formula, space group, case, method, remark, result
SrAgSCl, P4/nmm, +1.2% uniaxial strain parallel to [001], r2SCAN meta-GGA, -, static relative permittivity 33.3
TlGaSSe, P63mc, +2.4% isotropic strain within the (0001) plane, rVV10, -, strain energy 6.603 meV atom⁻¹; avg. in-plane stress (+ = tension) 1.549 GPa
KAgZnS2, P2/c, in the unit cell of KAgCdS2, GGA-PBEsol, without LO-TO splitting, highest phonon wavenumber at q = 0 (without LO–TO splitting) 352 1/cm
La2Al2S, R-3m, -, HSE06 hybrid DFT, -, lowest zone-centre optic mode frequency (negative when imaginary) 101.9 1/cm